Crystal & Theory & Remark & Formation energy with CH$_4$(g) and H$_2$(g) as reference states [eV] \\
\hline
CH2CHCHCH adsorbed on Ru(0001) & rev-vdW-DF2 & this method missed its lab check & 2.58 \\
CH adsorbed on the Mo(110) surface & optB88-vdW//rev-vdW-DF2 & the same calculation in rev-vdW-DF2 missed its lab check & 0.21 \\